formula  system  theory  remark  ΔE_seg for the lowest-energy segregation site, bulk CoSi2 substitutional reference (negative = attractive) [eV]
As_Si substitutional defect at the Σ5 (310)[001] symmetric tilt GB in CoSi2 (fluorite)  0.89 nm² per solute atom  r2SCAN  not checked against measurements  -0.73